Simulation summary

Q: What does DFT (LDA) give for cubic Pb2AlTaO6 (Fm-3m, #225)?
A: The heat of formation is -2.63 eV atom⁻¹.

Q: What does DFT (LDA) give for rhombohedral Na2CaGeCl6 (R3, #146) (remark: doubtful: it includes the strain energy of another functional's geometry)?
A: The heat of formation is -1.83 eV atom⁻¹.

Task: estimate the DFT-PBEsol result for monoclinic Sr4PdPt3As4 (C2, #5).
Answer: heat of formation -1.01 eV atom⁻¹

Task: estimate the PET-MAD-S 1.6 (machine-learned potential) result for orthorhombic Zr2ZnGa5 (Cmmm, #65).
Answer: heat of formation -0.45 eV atom⁻¹

Task: estimate the BLYP result for A15 V3Pt.
Answer: heat of formation -0.43 eV atom⁻¹

Task: estimate the PET-MAD-S 1.6 (machine-learned potential) result for monoclinic Mg4Hg2Se4TeS (Cm, #8).
Answer: heat of formation -1.03 eV atom⁻¹

Task: estimate the PET-OMat-S (machine-learned potential) result for rhombohedral NaGeP (R3m, #160).
Answer: heat of formation -0.30 eV atom⁻¹

Task: estimate the SG4 result for trigonal PdIn2SnBi (P3m1, #156).
Answer: heat of formation -0.14 eV atom⁻¹